With DFT-PBEsol, we obtain for the (11-20) surface of TiCo2Al2 in R3m (8.2 Å film) (remark: doubtful: the cells may differ in a second way, such as a distortion that only some of them made, so their differences needn't come from the stated change) a DOS near EF (about ±0.2 eV) of 0.995 states/eV per atom, a spin polarization near EF of -12.80 % and a maximum atom-resolved spin moment of 0.934 Bohr magnetons. Calculations on the (110) surface of USeTe in Pnma (5.5 Å film) with DFT (LDA) yield a DOS near EF (about ±0.2 eV) of 2.113 states/eV per atom, a spin polarization near EF of 81.81 % and a maximum atom-resolved spin moment of 1.997 Bohr magnetons. Calculations on Pd7SnGe2 in I4/mmm with rev-vdW-DF2 yield a DOS near EF (about ±0.2 eV) of 0.364 states/eV per atom. With DFT-PBEsol, we obtain for a (100) slab of Hf3NiGe2 in No. 62 (15.9 Å thin film) a DOS near EF (about ±0.2 eV) of 0.652 states/eV per atom. With hybrid DFT (HSE06), we obtain for a (110) slab of ZrTi2C3 in No. 139 (4.4 Å thin film) a DOS near EF (about ±0.2 eV) of 0.064 states/eV per atom. With hybrid DFT (HSE06), we obtain for tetragonal CePdAl3 a DOS near EF (about ±0.2 eV) of 0.446 states/eV per atom. Calculations on a (100) slab of CaZn2GaAl in No. 119 (10.1 Å thin film) with DFT-PBEsol (remark: doubtful) yield a DOS near EF (about ±0.2 eV) of 0.405 states/eV per atom. With hybrid DFT (HSE06), we obtain for a (100) slab of MgZrAg in No. 129 (11.5 Å thin film) a DOS near EF (about ±0.2 eV) of 0.453 states/eV per atom. With DFT (r2SCAN), we obtain for TaW2Mo4 in No. 8 a DOS near EF (about ±0.2 eV) of 0.428 states/eV per atom. Calculations on a (0001) slab of RhPt3Pd3 in No. 148 (9.0 Å thin film) with BEEF-vdW yield a DOS near EF (about ±0.2 eV) of 2.085 states/eV per atom. Calculations on a (001) film of Ir2Ni (about 12 Å thick ({110} on the underlying cubic axes), with Pd for the outermost Ir) with DFT (LDA) yield a DOS near EF (about ±0.2 eV) of 1.368 states/eV per atom. With DFT-PBEsol, we obtain for a (100) slab of SmCoSb2 in No. 129 (4.3 Å thin film) a DOS near EF (about ±0.2 eV) of 2.857 states/eV per atom, a spin polarization near EF of 82.66 % and a maximum atom-resolved spin moment of 5.486 Bohr magnetons. With vdW-DF-cx, we obtain for a (11-20) slab of Ru3Ir in No. 187 (5.4 Å thin film) a DOS near EF (about ±0.2 eV) of 1.483 states/eV per atom. Calculations on the (11-20) surface of CoAuIn3 in P3m1 (4.5 Å film) with optB88-vdW yield a DOS near EF (about ±0.2 eV) of 0.737 states/eV per atom. Calculations on a (001) slab of MgZr2N3 in No. 62 (4.8 Å thin film) with DFT (r2SCAN) yield a DOS near EF (about ±0.2 eV) of 0.305 states/eV per atom. Calculations on a (110) slab of AgInSn2 in No. 123 (9.3 Å thin film) with r2SCAN+SOC yield a DOS near EF (about ±0.2 eV) of 0.424 states/eV per atom. Calculations on the (001) surface of PdNi4S8 in F-43m (9.4 Å film) with r2SCAN+rVV10 yield a DOS near EF (about ±0.2 eV) of 0.492 states/eV per atom. Calculations on a (010) slab of GaAlAsSb in No. 8 (13.3 Å thin film) with DFT (r2SCAN) yield a DOS near EF (about ±0.2 eV) of 0.313 states/eV per atom. Calculations on the (100) surface of Y4AsTe3 in I4/mmm (9.0 Å film) with N12 (remark: doubtful) yield a DOS near EF (about ±0.2 eV) of 0.449 states/eV per atom. Calculations on a slab model of the (10-10) surface of Sr3PdSn3Bi2 (approximately 14 Å thick, indexed in the unit cell of the ordered structure) with hybrid DFT (HSE06) yield a DOS near EF (about ±0.2 eV) of 0.259 states/eV per atom. Calculations on a (100) slab of Nb5Sn in No. 65 (9.2 Å thin film) with hybrid DFT (HSE06) yield a DOS near EF (about ±0.2 eV) of 0.677 states/eV per atom. Calculations on a (100) film of Y2Mo2Ge2C (about 9 Å thick (on the ordered crystal's own axes), with Cr for the outermost Mo) with DFT (r2SCAN) yield a DOS near EF (about ±0.2 eV) of 0.432 states/eV per atom, a spin polarization near EF of -3.15 % and a maximum atom-resolved spin moment of 3.178 Bohr magnetons. With r2SCAN+SOC, we obtain for a (100) slab of YOs2Si2 in No. 139 (4.1 Å thin film) a DOS near EF (about ±0.2 eV) of 0.859 states/eV per atom. With hybrid DFT (HSE06), we obtain for a (100) slab of FePt3Ga in No. 15 (6.5 Å thin film) a DOS near EF (about ±0.2 eV) of 0.251 states/eV per atom and a maximum atom-resolved spin moment of 3.711 Bohr magnetons. Calculations on the (110) surface of BaHg2 in Imma (4.3 Å film) with BEEF-vdW (remark: doubtful) yield a DOS near EF (about ±0.2 eV) of 0.665 states/eV per atom. With rev-vdW-DF2, we obtain for a (110) film of Ti3WIr2 (about 9 Å thick ({110} on the underlying cubic axes)) a DOS near EF (about ±0.2 eV) of 0.905 states/eV per atom. With DFT-PBEsol, we obtain for a slab model of the (100) surface of Ti2PtNi2 (thickness t ≈ 10 Å (ordered-cell indices), Co substitution at the outermost Ni sites) a DOS near EF (about ±0.2 eV) of 0.978 states/eV per atom. Calculations on a (11-20) slab of Rh3Co4 in No. 166 (5.2 Å thin film) with GAM yield a DOS near EF (about ±0.2 eV) of 1.159 states/eV per atom, a spin polarization near EF of -72.74 % and a maximum atom-resolved spin moment of 2.092 Bohr magnetons. Calculations on a (001) slab of Ag2Cu3Al in No. 10 (13.1 Å thin film) with DFT (r2SCAN) yield a DOS near EF (about ±0.2 eV) of 0.276 states/eV per atom. With hybrid DFT (HSE06), we obtain for Ta4N5 in No. 87 a DOS near EF (about ±0.2 eV) of 0.134 states/eV per atom. Calculations on VW in No. 227 with DFT (r2SCAN) yield a DOS near EF (about ±0.2 eV) of 0.911 states/eV per atom and a mean magnitude of the group velocity on the Fermi surface of 5.055 10⁵ m/s. Calculations on a (100) slab of Pd7InSb2 in No. 139 (8.0 Å thin film) with DFT-PBEsol yield a DOS near EF (about ±0.2 eV) of 0.456 states/eV per atom.